Computed values

[HSE06+D3(BJ)] V_O near the interface of amorphous Al2O3 deposited on monolayer MoS2, site in the amorphous Al2O3 film, 6.2 Å off interface 1, CN = 3 (Al) (remark: one site in one model): net spin moment (charge state +2) = 0.00 μB, shortest distance across the vacancy, Al-Al (charge state +2) = 3.09 Å
[HSE06] O vacancy with added S near the amorphous SiO2/amorphous InGaZnO4 interface, at a depth of 3.3 Å in amorphous InGaZnO4 from interface 1 (remark: one site in one model; the passivant doesn't stay bonded at the defect): net spin moment (charge state +6) = 0.00 μB, length of the S atom's shortest bond, to O (charge state +6) = 1.507 Å, intrinsic atomic orbital (IAO) charge of the S atom (charge state +6) = 1.71 e